First-principles data

formula  symmetry  functional  remark  net magnetization [μB/atom]
InNaS$_{2}$  R$\bar{3}$m  HSE06 hybrid DFT  -  0.00
HoNiZnSi2  P4/nmm  r2SCAN meta-GGA  4f moments left out  0.00
Sn$_{2}$Te$_{3}$  R$\bar{3}$m  rev-vdW-DF2  -  0.00
Zr3Al3C  Fd-3m  r2SCAN meta-GGA  -  0.00